Calculated properties

With r²SCAN, we obtain for a bismuth atom occupying an yttrium lattice site in cubic yttrium oxide (Ia3̄) (on Y bonded to 6 O at 2.28 Å on average, magnetization 0 μB per cell at charge +2 and 1 μB per cell at charge +1) (remark: one charge is never the lowest (negative U); such barriers missed their lab check, and real ones can be far lower) a Marcus-theory energy barrier to electron capture, initial charge +2 of 1.14 eV. Calculations on sulfur on a lattice site neighboring an oxygen interstitial defect in silicon-I (total spin moment of 0 μB in the +2 charge state and 1 μB in the +1 charge state) with DD-r²SCAN (remark: other motions may carry the capture; the carrier moves to other atoms on the way, and a lower barrier may exist; such barriers missed their lab check, and real ones can be far lower) yield a Marcus-theory energy barrier to electron capture, initial charge +2 of 0.41 eV. With HSE06, we obtain for a titanium atom occupying a hafnium lattice site neighboring a nitrogen interstitial defect in baddeleyite-type hafnium oxide (spin state with total moment 0 μB for defect charge +3 and 1 μB for defect charge +2, metastable form of the defect at charge +3) (remark: such barriers missed their lab check, and real ones can be far lower) a Marcus-theory energy barrier to electron capture, initial charge +3 of 1.67 eV. Calculations on Al on Si's site next to C on Si's site in β-Si3N4 (P63/m) (net spin 1 μB at charge 0 and 0 μB at charge -1, in a metastable form at charge -1) with r²SCAN (remark: such barriers missed their lab check, and real ones can be far lower) yield a Marcus barrier height for hole trapping at the defect with charge -1 of 0.03 eV. With r²SCAN, we obtain for a manganese atom occupying a tin lattice site in tetragonal rutile tin dioxide (total spin moment of 3 μB in the 0 charge state and 4 μB in the -1 charge state) (remark: one charge would lose its carrier to a band; from an extrapolated curve; such barriers missed their lab check, and real ones can be far lower) a Marcus-theory energy barrier to electron capture, initial charge 0 of 0.45 eV and a Marcus barrier height for hole trapping at the defect with charge -1 of 0.40 eV. Calculations on a magnesium atom occupying a titanium lattice site in rutile (titanium dioxide) (spin state with total moment 0 μB for defect charge 0 and 1 μB for defect charge -1, metastable form of the defect at charge -1) with DD-r²SCAN (remark: the same atoms are lower as another defect; one charge is never the lowest (negative U); depends on the cell's size; the host also self-traps holes; from an extrapolated curve; such barriers missed their lab check, and real ones can be far lower) yield a Marcus barrier height for hole trapping at the defect with charge -1 of 1.41 eV. With HSE06, we obtain for a chromium atom occupying a lanthanum lattice site in hexagonal lanthanum oxide (P3̄m1) (total spin moment of 1 μB in the +2 charge state and 2 μB in the +1 charge state) (remark: the carrier changes its orbital on the way; the host also self-traps holes; such barriers missed their lab check, and real ones can be far lower) a Marcus barrier height for hole trapping at the defect with charge +1 of 0.00 eV. With HSE06, we obtain for a technetium atom occupying an aluminum lattice site in sapphire (alumina) (total spin moment of 3 μB in the +1 charge state and 2 μB in the 0 charge state) (remark: such barriers missed their lab check, and real ones can be far lower) a Marcus-theory energy barrier to electron capture, initial charge +1 of 2.26 eV, an Eb,p (classical, CC diagram, q = 0 before capture) of 2.10 eV and a Marcus barrier height for hole trapping at the defect with charge 0 of 1.99 eV. Calculations on lithium on a lattice site in diamond (carbon) (total spin moment of 2 μB in the +1 charge state and 3 μB in the 0 charge state) with HISS (remark: the spin is unsure; such barriers missed their lab check, and real ones can be far lower) yield a Marcus barrier height for hole trapping at the defect with charge 0 of 1.85 eV. Calculations on a chromium atom occupying an indium lattice site in zinc-blende indium phosphide (F4̄3m) (total spin moment of 3 μB in the 0 charge state and 4 μB in the -1 charge state) with HISS (remark: such barriers missed their lab check, and real ones can be far lower) yield a Marcus-theory energy barrier to electron capture, initial charge 0 of 0.78 eV and a Marcus barrier height for hole trapping at the defect with charge -1 of 0.25 eV. Calculations on Ir on Ga's site in zinc-blende GaAs (F-43m) (net spin 0 μB at charge +2 and 1 μB at charge +1) with r²SCAN (remark: such barriers missed their lab check, and real ones can be far lower) yield a Marcus-theory energy barrier to electron capture, initial charge +2 of 1.31 eV, an Eb,p (classical, CC diagram, q = +1 before capture) of 0.02 eV and a Marcus barrier height for hole trapping at the defect with charge +1 of 0.02 eV. Calculations on a nitrogen atom occupying an oxygen lattice site in tetragonal germanium dioxide (spin state with total moment 1 μB for defect charge +4 and 0 μB for defect charge +3, metastable form of the defect at charge +3) with HSE06 (remark: it has rearranged away from the named sites; the same atoms are lower as another defect; one charge is never the lowest (negative U); such barriers missed their lab check, and real ones can be far lower) yield a Marcus-theory energy barrier to electron capture, initial charge +4 of 0.35 eV, an Eb,p (classical, CC diagram, q = +3 before capture) of 0.17 eV and a Marcus barrier height for hole trapping at the defect with charge +3 of 0.17 eV.